First-principles data

When a surface O atom (bonded to H and Zn, and to Ti of the adsorbate; accepting an H bond from O; 0.1 Å above the adsorbate-free surface's top heavy atom) beside the adsorbed product of the step O-H* + TiCl4 → O-TiCl3* + HCl on hydroxylated wurtzite ZnO(10-10) bearing terminal OH, bridging OH and H2O at 3.0, 3.0 and 3.0 per nm² respectively (adsorbate coverage of 0.75 per nm²) is calculated with r2SCAN+rVV10 (remark: the product may have lower forms), the oxygen–hydrogen bond length is 0.97 Å, the oxygen–zinc bond length is 1.96 Å, the O–Ti(ads) bond length is 2.09 Å and the H···acceptor distance of the hydrogen bond accepted from O is 1.94 Å.

We ran r2SCAN+rVV10 on a surface O atom (bonded to H and 2 Al; donating an H bond to O; 2.5 Å below the adsorbate-free surface's top heavy atom) beside intact adsorbed Hf(OEt)4 on amorphous Al2O3 with 7.2 OH groups/nm² (adsorbate coverage of 0.45 per nm²) (remark: one small patch, and a learned potential made the glass; the surface is metastable, as it has a lower form; a bond of the surface opens) and found that its oxygen–hydrogen bond length is 1.01 Å, its oxygen–aluminum bond length is 1.80 Å and its H···O distance as donor D in D–H···O is 1.66 Å.

We ran r2SCAN+rVV10 on a surface O atom (bonded to H and Ga, and to Zn of the adsorbate; 0.2 Å below the adsorbate-free surface's top heavy atom; one of 2 alike) beside the adsorbed product of the step O-H* + O-ZnEt* → (O)2Zn* + C2H6 (earlier: ZnEt2 binds at O-H and loses Et as C2H6) on hydroxylated β-Ga2O3(010), with 5.8 terminal OH and 5.8 bridging OH per nm² (coverage 0.73 per nm²) (remark: the product may have lower forms) and found that its oxygen–hydrogen bond length is 0.96 Å, its oxygen–gallium bond length is 1.96 Å and its O–Zn(ads) bond length is 1.91 Å.

We ran r2SCAN+rVV10 on a surface O atom (bonded to H and Si, and to Hf of the adsorbate; donating an H bond to O; 2.7 Å below the adsorbate-free surface's top heavy atom; one of 2 alike) beside intact adsorbed HfI4 on a-SiO2 with 2.1 OSiMe3/nm² and 2.1 OH/nm² (adsorbate coverage of 0.69 per nm²) (remark: one small patch, and a learned potential made the glass; the surface is metastable, as it has a lower form) and found that its oxygen–hydrogen bond length is 0.99 Å, its oxygen–silicon bond length is 1.64 Å, its O–Hf(ads) bond length is 2.39 Å and its H···O distance as donor D in D–H···O is 1.70 Å.

When a surface O atom (bonded to H and In; accepting an H bond from F; 0.2 Å above the adsorbate-free surface's top heavy atom) beside intact adsorbed HF on amorphous InGaZnO4 with 6.9 OH groups/nm² (adsorbate coverage of 0.86 per nm²) is calculated with r2SCAN+rVV10 (remark: one small patch, and a learned potential made the glass; the surface is metastable, as it has a lower form; at best metastable, as a reacted form is lower; a bond of the surface opens), the oxygen–hydrogen bond length is 0.97 Å, the oxygen–indium bond length is 2.09 Å and the H···acceptor distance of the hydrogen bond accepted from F is 1.30 Å.

When a surface O atom (bonded to H and Ti, and to Zr of the adsorbate; 0.3 Å above the adsorbate-free surface's top heavy atom) beside the adsorbed product of the step O-H* + ZrCl4 → O-ZrCl3* + HCl on hydroxylated anatase TiO2(001) surface (4.7 terminal OH/nm²) (adsorbate coverage of 0.78 per nm²) is calculated with r2SCAN+rVV10 (remark: the real surface's full reconstruction is left out; the product may have lower forms), the oxygen–hydrogen bond length is 0.97 Å, the oxygen–titanium bond length is 1.94 Å and the O–Zr(ads) bond length is 2.22 Å.

When a surface O atom (bonded to H and Sn, and to In of the adsorbate; donating an H bond to O; 0.1 Å above the adsorbate-free surface's top heavy atom) beside the adsorbed product of the step O-InMe2* + H2O → O-InMe(OH)* + CH4 (earlier: InMe3 binds at O-H and loses Me as CH4) on hydroxylated rutile SnO2(110), with 4.7 terminal OH and 4.7 bridging OH per nm² (coverage 0.78 per nm²) is calculated with r2SCAN+rVV10 (remark: the product may have lower forms), the oxygen–hydrogen bond length is 0.98 Å, the oxygen–tin bond length is 2.09 Å, the O–In(ads) bond length is 2.14 Å and the H···O distance as donor D in D–H···O is 2.12 Å.

When a surface O atom (bonded to H and 3 In; 0.1 Å above the adsorbate-free surface's top heavy atom) beside reacted HF (split into F (on In) and H (on O)) on clean (111) facet of bixbyite-structured In2O3 (adsorbate coverage of 0.56 per nm²) is calculated with r2SCAN+rVV10 (remark: other products may be lower), the oxygen–hydrogen bond length is 0.96 Å, the O-In bond length (min) is 2.30 Å and the longest O–In bond is 2.33 Å.

We ran r2SCAN+rVV10 on a surface O atom (bonded to H and Hf, and to Al of the adsorbate; 0.2 Å below the adsorbate-free surface's top heavy atom) beside the adsorbed product of the step O-H* + AlMe2(OiPr) → O-AlMe(OiPr)* + CH4 on hydroxylated m-HfO2(-111) with 2.3 terminal OH, 2.3 bridging OH and 2.3 H2O per nm² (adsorbate coverage of 0.76 per nm²) (remark: the product may have lower forms) and found that its oxygen–hydrogen bond length is 0.96 Å, its oxygen–hafnium bond length is 2.22 Å and its O–Al(ads) bond length is 1.82 Å.